DFT results

| compound | case | theory | remark | ⁹¹Zr anisotropic hyperfine coupling constant b (A∥ = a + 2b) [MHz] |
|---|---|---|---|---|
| monoclinic O<sub>2</sub>Zr | pair made of a scandium-on-zirconium substitution and a chlorine-on-oxygen substitution, charge +1, spin 1/2, on the O site with 3 Zr at a mean 2.09 Å, about C1 symmetry, nucleus: Zr with 7 O at 2.06 to 2.26 Å, 2.26 Å from the atom with the most spin | r2SCAN on HSE06 geometries | this charge is never the stable one; the isotropic part lacks core polarization; in a test radical the isotropic part was over 25% off the all-electron value | 0.35 |